Computed values

| Compound | Space group | System | Functional | Remark | Result |
|---|---|---|---|---|---|
| Au2Ag3 intermetallic | I4/mmm | at 3 GPa | HSEsol | - | DOS near E_F (about ±0.2 eV) 0.222 states/eV per atom |
| yttrium copper selenide (Y3CuSe6) | P-1 | - | r²SCAN+D3(BJ)-ATM | - | DOS near E_F (about ±0.2 eV) 0.158 states/eV per atom |
| titanium oxide (Ti6O) | P-31m | +2.4% uniaxial strain along [0001] | r2SCAN meta-GGA | - | DOS near E_F (about ±0.2 eV) 0.739 states/eV per atom; E_strain 6.858 meV/atom; σ (uniaxial, tension positive) 5.729 GPa |
| ZrNiAgAl intermetallic | P-6m2 | - | HSE06 hybrid DFT | - | DOS near E_F (about ±0.2 eV) 0.430 states/eV per atom |
| rubidium lead phosphide (Rb4PbP2) | R-3m | - | DFT-LDA | - | DOS near E_F (about ±0.2 eV) 1.273 states/eV per atom; G_H 5.86 GPa; aggregate Young's modulus Y (VRH) 15.61 GPa; elastic constant C11 29.59 GPa; elastic constant C12 13.84 GPa; elastic constant C13 11.33 GPa |
| C1 N2 Nb1 Ti2 | Amm2 | - | DFT-LDA | - | DOS near E_F (about ±0.2 eV) 0.706 states/eV per atom |
| scandium titanium boride (ScTiB4) | P6/mmm | - | LDA (VWN) | - | DOS near E_F (about ±0.2 eV) 0.260 states/eV per atom |
| TaNbPd4 | Pmmm | - | DFT (PBEsol) | - | DOS near E_F (about ±0.2 eV) 0.619 states/eV per atom; G_H 85.82 GPa; aggregate Young's modulus Y (VRH) 228.6 GPa; unscreened plasma energy averaged over polarisation directions 5.689 eV; bulk resistivity × MFP, directional mean 8.656 10⁻¹⁶ Ω m²; ν (Hill average) 0.332 |
| C1 Ge4 Pb1 | P3m1 | - | SCAN | - | DOS near E_F (about ±0.2 eV) 0.288 states/eV per atom |
| Ti2VSn | P4/mmm | - | DFT-LDA | - | DOS near E_F (about ±0.2 eV) 0.856 states/eV per atom; mean carrier speed at the Fermi energy 2.822 10⁵ m/s |
| TaIrTiAl | F-43m | - | LDA (VWN) | not the ground state | DOS near E_F (about ±0.2 eV) 1.228 states/eV per atom; mean carrier speed at the Fermi energy 2.362 10⁵ m/s; spin polarization near E_F 2.97 %; maximum local spin moment 0.967 μB |
| niobium chromium carbide (Nb3CrC4) | Pm-3m | +2% biaxial strain in the (001) plane | HISS | - | DOS near E_F (about ±0.2 eV) 0.226 states/eV per atom; spin polarization near E_F -22.24 %; maximum local spin moment 2.582 μB; E_strain 17.86 meV/atom; average of the two in-plane principal stresses (tension taken as positive) 13.23 GPa |